Calculated properties

crystal & space group & system & method & remark & result & observed \\
\hline
BaTeSe$_2$ & P4mm, #99 & substitutional Y impurity at the Ba site, 1 of 8 replaced & DFT-HSE06 & doubtful: the average over energy may be far from the value at the Fermi level itself, and can even change the other way & density of states N(E) averaged over approximately E$_F$ ± 0.4 eV 0.169 states/eV per atom & - \\
Ga2Al2NP3 & Pm & Sn substituting for Al (site 1 of 4), 1 in 8 & MS1 & - & calculated widest DOS gap near the Fermi level E$_F$ 0.982 eV; calculated E$_{LUMO}$ − E$_{HOMO}$ 0.000 eV & - \\
ordered Cd$_{0.75}$Zn$_{0.25}$S$_{0.25}$Te$_{0.75}$ & R3m, #160 & (11$\bar{2}$0) face, thickness t = 11.0 Å & optPBE-vdW & - & EA 4.3 eV & - \\
Pd (palladium) & - & (311) face, thickness t = 5.8 Å & DFT-HSE06 & doubtful: it includes the strain energy of another functional's geometry & surface energy γ 1.6 J/m² & Pd (fcc, Fm-3m): mean surface energy = 2.1 J/m² \\
Cd$_3$Hg$_3$S$_4$Te$_2$ & P3m1, #156 & substitutional I impurity at the Te site (site 1 of 2), 1 of 6 replaced & DFT-PBEsol & doubtful & substitution energy E$_{sub}$ -0.2 eV & - \\
SrRh$_2$Sn$_2$ & I4/mmm, #139 & (100) face, thickness t = 8.8 Å & PET-OMAD-S (machine-learned potential) & - & surface energy γ 1.1 J/m² & - \\
ordered Ga$_{0.4}$Al$_{0.6}$P & I$\bar{4}$m2, #119 & substitutional S impurity at the P site (site 1 of 3), 1 of 25 replaced & SevenNet-0 (machine-learned potential) & - & substitution energy E$_{sub}$ -0.4 eV & - \\
HfZrCoAs & P2$_1$/m, #11 & - & DFT-r2SCAN & - & formation energy per atom -0.8 eV per atom & - \\